First-principles data

bcc Mo Σ13 (510)[001] symmetric tilt grain boundary containing Hf, Mo substitutional site, 2.2 Å off the boundary plane, 1 solute/0.76 nm²; r²SCAN (remark: this method missed its lab check); segregation energy from a substitutional site in bulk Mo (negative if bound): -0.12 eV